Simulation summary

V6Hg2N in #123 / PBEsol+DMFT / maximum long-time d-shell magnetic moment in the paramagnetic phase 0.556 μB / maximum short-time (τ = 0) d-shell moment 2.037 μB / m*/m_band 1.629
Ag4MnCoAl2S8 in #5 / PBEsol+DMFT / maximum long-time d-shell magnetic moment in the paramagnetic phase 4.321 μB / maximum short-time (τ = 0) d-shell moment 4.391 μB
ZrRhAs in #62, point defect Cu_Rh, x_Cu = 25% / PBEsol+DMFT / maximum long-time d-shell magnetic moment in the paramagnetic phase 0.043 μB / maximum short-time (τ = 0) d-shell moment 1.191 μB
MnRh4NiGa2 in P4/mmm, neutral Ni vacancy, 32-atom cell / PBEsol+DMFT / maximum long-time d-shell magnetic moment in the paramagnetic phase 3.783 μB / maximum short-time (τ = 0) d-shell moment 3.922 μB
D03 Fe3Ga in Fm-3m / PBEsol+DMFT / maximum long-time d-shell magnetic moment in the paramagnetic phase 2.351 μB / maximum short-time (τ = 0) d-shell moment 2.629 μB
YFeF6, two-dimensional crystal / PBEsol+DMFT / maximum long-time d-shell magnetic moment in the paramagnetic phase 4.808 μB / maximum short-time (τ = 0) d-shell moment 4.825 μB
Fe6ZnInN2 in Fm-3m, neutral C interstitial, 40-atom cell / PBEsol+DMFT / maximum long-time d-shell magnetic moment in the paramagnetic phase 1.296 μB / maximum short-time (τ = 0) d-shell moment 2.083 μB
CoCrP2 in #26, (1 1 0) face, film 8.2 angstroms in thickness / PBEsol+DMFT / maximum long-time d-shell magnetic moment in the paramagnetic phase 2.052 μB / maximum short-time (τ = 0) d-shell moment 2.731 μB
AlB2-type CrB2 in P6/mmm, Rh substituting for Cr, 1 in 8 / PBEsol+DMFT / maximum long-time d-shell magnetic moment in the paramagnetic phase 1.611 μB / maximum short-time (τ = 0) d-shell moment 2.381 μB
Rh3Co4 in #44 / PBEsol+DMFT / maximum long-time d-shell magnetic moment in the paramagnetic phase 0.802 μB / maximum short-time (τ = 0) d-shell moment 1.666 μB / m*/m_band 2.017
MnTi2O4 in #141, point defect V_Mn×, cell size N_atoms = 28 / PBEsol+DMFT / maximum long-time d-shell magnetic moment in the paramagnetic phase 4.779 μB / maximum short-time (τ = 0) d-shell moment 4.803 μB
FePd2Zn in #123 / PBEsol+DMFT / maximum long-time d-shell magnetic moment in the paramagnetic phase 2.805 μB / maximum short-time (τ = 0) d-shell moment 2.928 μB
CsCl-type ruthenium aluminide / PBEsol+DMFT / maximum long-time d-shell magnetic moment in the paramagnetic phase 0.124 μB / maximum short-time (τ = 0) d-shell moment 1.410 μB
Co5Pd2Ni in #160, point defect Cu_Co (site 4 of 5), x_Cu = 20% / PBEsol+DMFT / maximum long-time d-shell magnetic moment in the paramagnetic phase 1.369 μB / maximum short-time (τ = 0) d-shell moment 1.798 μB
NiBi2O6 in #58 / PBEsol+DMFT / maximum long-time d-shell magnetic moment in the paramagnetic phase 0.237 μB / maximum short-time (τ = 0) d-shell moment 1.249 μB
CaPdBi in Pnma, (100) surface, 7.4 Å film / PBEsol+DMFT / maximum long-time d-shell magnetic moment in the paramagnetic phase 0.019 μB / maximum short-time (τ = 0) d-shell moment 0.572 μB / m*/m_band 1.003
L10 VIr in P4/mmm / PBEsol+DMFT / maximum long-time d-shell magnetic moment in the paramagnetic phase 0.327 μB / maximum short-time (τ = 0) d-shell moment 1.867 μB
Cu2MnGaSe4 in #121, point defect V_Ga×, cell size N_atoms = 32 / PBEsol+DMFT / maximum long-time d-shell magnetic moment in the paramagnetic phase 4.354 μB / maximum short-time (τ = 0) d-shell moment 4.415 μB
Co2Ni in #141, (0 0 1) face, film 10.3 angstroms in thickness / PBEsol+DMFT / maximum long-time d-shell magnetic moment in the paramagnetic phase 1.569 μB / maximum short-time (τ = 0) d-shell moment 1.855 μB / m*/m_band 3.140
MnFe3B4 in Pmm2, Cu substituting for Fe (site 3 of 3), 1 in 12 / PBEsol+DMFT / maximum long-time d-shell magnetic moment in the paramagnetic phase 0.889 μB / maximum short-time (τ = 0) d-shell moment 2.065 μB
Heusler Co2MnGa, point defect Re_Ga, x_Re = 12.5% / PBEsol+DMFT / maximum long-time d-shell magnetic moment in the paramagnetic phase 3.423 μB / maximum short-time (τ = 0) d-shell moment 3.602 μB
pyrochlore Y2V2O7, point defect In_V, 1/8 substitution / PBEsol+DMFT / maximum long-time d-shell magnetic moment in the paramagnetic phase 0.955 μB / maximum short-time (τ = 0) d-shell moment 1.544 μB
ZrMnIrGe in F-43m / PBEsol+DMFT / maximum long-time d-shell magnetic moment in the paramagnetic phase 0.251 μB / maximum short-time (τ = 0) d-shell moment 1.841 μB
PdPt5AlIn in Immm / PBEsol+DMFT / maximum long-time d-shell magnetic moment in the paramagnetic phase 0.059 μB / maximum short-time (τ = 0) d-shell moment 0.743 μB / m*/m_band 1.013
Pt5NiP in P4/mmm, Zn substituting for Ni, 1 in 4 / PBEsol+DMFT / maximum long-time d-shell magnetic moment in the paramagnetic phase 0.604 μB / maximum short-time (τ = 0) d-shell moment 1.070 μB
chromium gallium carbide MAX phase in #194, point defect Pb_Ga, x_Pb = 12.5% / PBEsol+DMFT / maximum long-time d-shell magnetic moment in the paramagnetic phase 0.437 μB / maximum short-time (τ = 0) d-shell moment 1.981 μB
MgAl2O4 in Cmcm, Co substituting for Al, 1 in 20 / PBEsol+DMFT / maximum long-time d-shell magnetic moment in the paramagnetic phase 3.692 μB / maximum short-time (τ = 0) d-shell moment 3.725 μB
RbFeS2O8 in #147, point defect Fe_S×, cell size N_atoms = 36 / PBEsol+DMFT (remark: not the ground state) / maximum long-time d-shell magnetic moment in the paramagnetic phase 4.671 μB / maximum short-time (τ = 0) d-shell moment 4.704 μB
Y2CrMoCSi2 in #8 / PBEsol+DMFT / maximum long-time d-shell magnetic moment in the paramagnetic phase 0.286 μB / maximum short-time (τ = 0) d-shell moment 1.970 μB / m*/m_band 1.188
Sc3Pd2In3 in #189 / PBEsol+DMFT / maximum long-time d-shell magnetic moment in the paramagnetic phase 0.016 μB / maximum short-time (τ = 0) d-shell moment 0.750 μB / m*/m_band 1.002
LaNiO3 in R-3c / PBEsol+DMFT / maximum long-time d-shell magnetic moment in the paramagnetic phase 0.544 μB / maximum short-time (τ = 0) d-shell moment 1.343 μB
MgNi5AsP in #15 / PBEsol+DMFT / maximum long-time d-shell magnetic moment in the paramagnetic phase 0.096 μB / maximum short-time (τ = 0) d-shell moment 0.991 μB / m*/m_band 1.354